DFT results

According to r2SCAN+rVV10, the (0001) surface of YOCl in R-3m has a semilocal ionisation energy of 8.23 eV and a semilocal electron affinity of 3.48 eV.
At the r2SCAN+rVV10 level, F6InLu in R-3, rhombohedral shows a hole mass in the heaviest direction of 20.49 mₑ, a holes' distance to the next band at their edge of 0.00 eV, an electrons' least distance to the next band, among the states near their edge of 3.66 eV and a holes' least distance to the next band, among the states near their edge of 0.00 eV.
According to PBEsol, Si defect model 264002 (atoms added: 1 Pd and 2 H, atoms removed: 1 Si, net charge: −1) has an energy from the start of -1.94 eV.
At the DFT-r2SCAN level, Ni6InSb in Fm-3m shows a density of 9.75 g/cm³, a cohesive energy of 4.19 eV/atom and a states at Fermi level of 0.627 per eV per atom.
At the DFT-PBE level, the (210) surface of Pt2Al in Fm-3m shows a work function of 4.84 eV.
At the DFT-r2SCAN level, the (210) face of IrZn in Pm-3m, cubic shows a work function of 4.72 eV.
At the DFT-PBEsol level, 1:1:1 Br/H/OLi-terminated 3C-SiC(111) (Si face, −0.5% strain) (remark: counted from the hydrogen-terminated face) shows an added surface stress of -0.715 N/m.
At the DFT-r2SCAN level, the H interstitial (H_i) in Cu5Eu in P6/mmm, hexagonal shows a binding energy of one added H atom of 0.04 eV, a volume that one added H atom takes up of 2.1 Å³ and a change of the cell's net moment with one H atom added of -0.11 μB.
According to r2SCAN+rVV10, Ag2HgI4 in I-4, tetragonal has a density of 6.03 g/cm³, an energy above competing phases of 5 meV/atom and a cohesive energy of 2.13 eV/atom. Experimentally, it has a density of 6.02 g/cm³.
At the DFT-PBEsol level, As3CsNaRu3 in P4mm, tetragonal shows a volume of 22.3 Å³ per atom.
According to DFT-r2SCAN, the (11-20) face of La2LuO6Sc in R3, rhombohedral has a surface energy of 1.17 J/m².
According to r2SCAN+rVV10, CuKPRb in Pbcm, orthorhombic has a magnetic moment of 0.00 μB per atom.
At the DFT-r2SCAN level, the (01-11) face of A-type O3Sc2 shows an ionisation energy by the slab's functional of 6.09 eV and an electron affinity by the slab's functional of 2.15 eV.
At the r2SCAN+rVV10 level, zinc-blende AlAs in F-43m shows a calculated band gap of 1.75 eV. In experiments on AlAs (F-43m), the band gap is 2.16 eV (cubic, indirect).
According to DFT-PBEsol, BaCaS4Si in Pnma, orthorhombic has a formation energy of -1.61 eV per atom.
At the DFT-PBE level, Be2NiPt in Fm-3m, cubic shows a formation energy of -0.64 eV per atom.
According to r2SCAN ΔSCF with a full core hole, Cl–Si–CH2–Si–F dimers at +1.2% strain has a Si 2p shift of the right atom of 1.00 eV.
At the r2SCAN+rVV10 level, the (001) face of CsPdSb in P4/nmm, tetragonal shows a surface energy of 0.15 J/m².
At the r2SCAN+rVV10 level, Hf3Hg2Rh4 in I4/mmm, tetragonal shows a calculated band gap of 0.00 eV.
At the DFT-r2SCAN level, KLaS2 in R-3m shows a magnetic moment of 0.00 μB per atom.
At the r2SCAN (Freysoldt) level, threefold-coordinated oxygen vacancy in HfO2 at Δμ(O) = −2.6 eV (remark: Fermi level 2 eV below the conduction edge) shows a formation energy of 3.27 eV.
At the DFT-r2SCAN level, Ge4La3Mg4 in Immm, orthorhombic shows a largest atomic moment of 0.06 μB, a magnetisation of 0.03 T and a size of the spin polarisation at Fermi level of 30 %.
According to DFT-r2SCAN, the (101) face of C16 NiZr2 (spin polarization neglected) has a surface energy of 1.86 J/m².
At the DFT-r2SCAN level, Ca2LaO6V in Cmc21, orthorhombic shows a calculated band gap of 2.89 eV.